We ran r2SCAN on a Zn atom (bonded to 3 O and 1 H; to 4 O without the defect; 1.83 Å from the defect) at an O vacancy holding two H (charge 0; as two H on metals; the missing O was bonded to 1 In, 1 Ga and 2 Zn; nearest metals Ga at 1.9 Å, Zn at 2.1 Å, Zn at 3.1 Å, In at 3.3 Å and In at 3.4 Å) in amorphous InGaZnO4 (cooled at 270 K/ps) (remark: not checked against measurements; a learned potential made the glass; includes a lasting rearrangement of the glass; with the core hole its sign may differ) and found that its initial-state chemical shift of the Zn 1s binding energy from its mean in the defect-free film is 0.62 eV and its change in the atom's initial-state Zn 1s binding energy on introducing the defect is 0.29 eV. When a Zn atom (bonded to 5 O; to 4 O without the defect; 3.27 Å from the defect) at interstitial H (charge -1; as H on metal; nearest metals Zn at 1.6 Å, In at 1.9 Å, In at 3.0 Å, Zn at 3.3 Å and Zn at 3.3 Å) in amorphous In-Ga-Zn oxide (In:Ga:Zn = 2:2:1) is calculated with r2SCAN (remark: not checked against measurements; a learned potential made the glass; usually not the lowest form at this charge; includes a lasting rearrangement of the glass; without the cell's charged background, about 0.2 eV higher per unit of positive charge; with the core hole its sign may differ), the initial-state chemical shift of the Zn 1s binding energy from its mean in the defect-free film is -0.49 eV and the change in the atom's initial-state Zn 1s binding energy on introducing the defect is -0.49 eV. When a Zn atom (bonded to 4 O; 3.02 Å from the defect) at an O vacancy (charge 0; the missing O was bonded to 1 In and 3 Zn; nearest metals Zn at 1.4 Å, Zn at 1.8 Å, Zn at 1.9 Å, In at 2.3 Å and Zn at 3.0 Å) in amorphous In-Zn-O with In:Zn = 1:1 is calculated with r2SCAN (remark: not checked against measurements; a learned potential made the glass; with the core hole its sign may differ), the initial-state chemical shift of the Zn 1s binding energy from its mean in the defect-free film is 0.01 eV and the change in the atom's initial-state Zn 1s binding energy on introducing the defect is 0.11 eV. When a Zn atom (bonded to 4 O; 3.88 Å from the defect) at an O vacancy (charge 0; the missing O was bonded to 1 In, 1 Ga and 2 Zn; nearest metals In at 1.4 Å, Zn at 1.8 Å, Zn at 2.6 Å, Ga at 3.0 Å and Ga at 3.6 Å) in amorphous mixed oxide of indium, gallium and zinc in the atomic proportions 3:1:2 is calculated with r2SCAN (remark: not checked against measurements; a learned potential made the glass; with the core hole its sign may differ), the initial-state chemical shift of the Zn 1s binding energy from its mean in the defect-free film is 0.13 eV and the change in the atom's initial-state Zn 1s binding energy on introducing the defect is -0.14 eV. We ran r2SCAN on a Zn atom (bonded to 4 O; 3.90 Å from the defect) at an O vacancy (charge 0; the missing O was bonded to 1 In, 1 Ga and 1 Zn; nearest metals Ga at 1.4 Å, Zn at 1.5 Å, In at 2.8 Å, Ga at 3.3 Å and Zn at 3.5 Å) in amorphous mixed oxide of indium, gallium and zinc in the atomic proportions 1:1:4 (remark: not checked against measurements; a learned potential made the glass; with the core hole its sign may differ) and found that its initial-state chemical shift of the Zn 1s binding energy from its mean in the defect-free film is -0.19 eV and its change in the atom's initial-state Zn 1s binding energy on introducing the defect is -0.11 eV. We ran r2SCAN on a Zn atom (bonded to 3 O and 1 H; to 4 O without the defect; 1.74 Å from the defect) at an O vacancy holding one H (charge -1; as H on metal; the missing O was bonded to 1 Ga and 2 Zn; nearest metals Zn at 1.8 Å, Zn at 2.1 Å, Zn at 2.7 Å, Zn at 2.7 Å and Ga at 2.9 Å) in amorphous Ga-Zn-O with Ga:Zn = 1:5 (remark: not checked against measurements; a learned potential made the glass; metals trap two of the electrons, and in HSE06 such forms are almost never as stable as charge +1; without the cell's charged background, about 0.2 eV higher per unit of positive charge; with the core hole its sign may differ) and found that its initial-state chemical shift of the Zn 1s binding energy from its mean in the defect-free film is 0.06 eV and its change in the atom's initial-state Zn 1s binding energy on introducing the defect is 0.45 eV. We ran r2SCAN on a Zn atom (bonded to 4 O; 4.00 Å from the defect) at interstitial H (charge -1; as H on metal; nearest metals In at 1.7 Å, Ga at 2.6 Å, Zn at 2.7 Å, Ga at 2.8 Å and Zn at 3.1 Å) in amorphous mixed oxide of indium, gallium and zinc in the atomic proportions 2:1:3 (remark: not checked against measurements; a learned potential made the glass; usually not the lowest form at this charge; includes a lasting rearrangement of the glass; without the cell's charged background, about 0.2 eV higher per unit of positive charge; with the core hole its sign may differ) and found that its initial-state chemical shift of the Zn 1s binding energy from its mean in the defect-free film is -0.02 eV and its change in the atom's initial-state Zn 1s binding energy on introducing the defect is 0.06 eV. When a Zn atom (bonded to 4 O; 3.73 Å from the defect) at interstitial H (charge -1; as H on metal; nearest metals In at 1.8 Å, In at 2.3 Å, In at 2.4 Å, Zn at 2.7 Å and In at 3.4 Å) in amorphous mixed oxide of indium, gallium and zinc in the atomic proportions 5:1:3 is calculated with r2SCAN (remark: not checked against measurements; a learned potential made the glass; usually not the lowest form at this charge; includes a lasting rearrangement of the glass; without the cell's charged background, about 0.2 eV higher per unit of positive charge; with the core hole its sign may differ), the initial-state chemical shift of the Zn 1s binding energy from its mean in the defect-free film is -0.22 eV and the change in the atom's initial-state Zn 1s binding energy on introducing the defect is -0.09 eV.